First-principles data

r2SCAN meta-GGA run on Co2BaGe2O7 (space group Cmcm, No. 63) finished: bulk modulus of elasticity = 87 GPa, shear modulus = 20 GPa, Young's modulus = 57 GPa